Calculated properties

formula, space group, system, method, remark, result
"2H-CdSe (P6₃mc) with Cl substituting for 1.39% of the Se, 2.4×10²⁰ cm⁻³", -, "periodic array of neutral dopants, at the undoped r2SCAN+rVV10 lattice", r2SCAN, not checked against measurements, mean linear lattice strain if the cell were freed 0.092 %; lattice strain along c if the cell were freed 0.130 %; lattice strain perpendicular to c if the cell were freed 0.074 %; linear lattice strain per dopant density 3.78 Å³; calculated change in the band gap from the dopants' lattice strain alone -0.008 eV
gas-phase conversion of HfH2(CH3O)2 to HfH3(CH3O) via protonolysis by H2 with release of CH3OH, -, -, r²SCAN-D4//ωB97X-D3(BJ), the same calculation in ωB97M-V missed its lab check on activation energies; the saddle lies below the separated products, "activation enthalpy at 298 K (from separated reactants, singlet path) 127.7 kJ/mol"
CdTe (F-43m) with Sb on 1.56% of the Te sites (2.3×10²⁰ cm⁻³), -, "periodic array of neutral dopants, at the undoped r2SCAN+rVV10 lattice, no spin-orbit coupling", TASK on r²SCAN geometries, not checked against measurements; its carriers are neither clearly free nor bound; the valence band edge is ill-defined, shift on doping of the lowest level into which the valence band edge splits -0.160 eV; spectral weight of the lowest level into which the valence band edge splits 31 %; shift on doping of the second-lowest level into which the valence band edge splits 0.131 eV; spectral weight of the second-lowest level into which the valence band edge splits 68 %
amorphous In-Ga-Zn oxide (In:Ga:Zn = 1:3:6), -, "Zn atom (bonded to 3 O; to 4 O without the defect; 2.74 Å from the defect) at an O vacancy holding two H (charge +2; as one H on metal and a hydroxyl; the missing O was bonded to 4 Zn; nearest metals Zn at 1.8 Å, Zn at 2.1 Å, Zn at 2.7 Å, Zn at 2.9 Å and Ga at 3.5 Å)", HSE06 on r²SCAN geometries, such values missed their lab check; a learned potential made the glass, quadrupole coupling C_Q of ⁶⁷Zn 51.7 MHz
MgO, -, "Pd(Mg), charge -1, spin 1/2, about D4h symmetry, nucleus: Mg with 6 O at 1.92 to 2.13 Å, 4.3 Å from the atom with the most spin, mean of 2 alike", PBEsol on HSE06 geometries, -, quadrupole coupling eQVzz/h of ²⁵Mg -11.3 MHz; net spin on the atom (in its Voronoi cell) -0.001 electrons
amorphous indium gallium oxide with an atomic In:Ga ratio of 1:2, -, "O atom (neighbours Ga at 1.88 Å (which has 4 O), Ga at 1.90 Å (4 O), Ga at 1.91 Å (4 O); 2.08 Å from the defect) at an O vacancy (charge +2; the missing O was bonded to 3 Ga; nearest metals Ga at 2.0 Å, Ga at 2.1 Å, Ga at 2.2 Å, In at 3.2 Å and Ga at 3.7 Å)", LAK with a full core hole on r²SCAN geometries, such values missed their lab check; a learned potential made the glass; includes a lasting rearrangement of the glass, shift of the onset of the O K-edge absorption (relative to the same atom without the defect) 0.45 eV; shift of the centroid of the O K-edge absorption (relative to the same atom without the defect) 0.01 eV
hydrogenated amorphous carbon (a-C:H) with 36% H, -, -, HSE06 on r²SCAN+rVV10 cells, the glass is a bond-switching model, calculated gap with tail states 3.15 eV
GaN, -, "Li(i)–Sc(Ga) center, charge +1, atom: N with 1 Li at 1.90 Å, 3 Ga at 1.98 to 2.00 Å and 1 Sc at 2.08 Å, 1.9 Å from the defect", r²SCAN ΔSCF, such values missed their lab check, core-level N 1s binding-energy shift (relative to the perfect crystal) 0.19 eV; initial-state part of the N 1s shift (relative to the perfect crystal) 0.15 eV; final-state (screening) part of the N 1s shift (relative to the perfect crystal) 0.04 eV
wurtzite ZnO doped with 8.33% Cd on the cation sites, -, "(0001) film at +3% biaxial strain, one quasi-random Zn44Cd4O48 cell", LDA, not checked against measurements, static permittivity perpendicular to c (at fixed strain) 10.50; static permittivity along c (at fixed strain) 11.43
W, "Im-3m, cubic", "ordered substitutional alloy with S occupying 1/16 of the W sites, neutral W15S cell of symmetry P4mm, in tension along [100], other stresses relaxed", r2SCAN, "the cell distorts with no load, and only one orientation of that was followed", distance between the W-W neighbours that the load stretches most (at 0% tensile strain) 3.184 Å; distance between the W-W neighbours that the load stretches most (at 1% tensile strain) 3.218 Å; distance between the W-W neighbours that the load stretches most (at 2.5% tensile strain) 3.269 Å; distance between the W-W neighbours that the load stretches most (at 5% tensile strain) 3.355 Å; distance between the W-W neighbours that the load stretches most (at 7.5% tensile strain) 3.442 Å; distance between the W-W neighbours that the load stretches most (at 8.8% tensile strain) 3.495 Å
hydrogen-terminated silicon (110) with one Si-H bond per top-layer atom, -, "etch step (*Si)(*SiH)2Si(CH3) + HF(g) → (*Si)(*SiH)SiF(CH3) + *SiH2 (HF breaking the Si-Si chain bond), 1.25 nm² cell", transition-state theory on RPBE//r²SCAN+rVV10, r2SCAN+rVV10 missed its lab check on barriers, "log10 of the rate of crossing the barrier in s⁻¹ (from the gas at 1 Torr, per free site, 25 °C) -32.9; log10 of the rate of crossing the barrier in s⁻¹ (from the gas at 1 Torr, per free site, 250 °C) -17.8; log10 of the rate of crossing the barrier in s⁻¹ (from the gas at 1 Torr, per free site, 600 °C) -9.6"
hydrogenated a-SiC containing 42 atom % H (Si40C44H60 supercell), -, "reaction Si-Si + HBr → Si-Br + H-Si of one molecule with one Si-Si bond, mean over 3 typical bonds", rev-vdW-DF2 on r²SCAN+rVV10 geometries, "barely checked against measurements; the glass is a bond-switching model; probably about 0.2 eV too low, to judge by coupled cluster on molecules; many such bonds gave no path", transition-state energy (relative to the free gas and the empty glass) 1.74 eV; activation barrier (from the molecule's lowest state beside the bond) 1.24 eV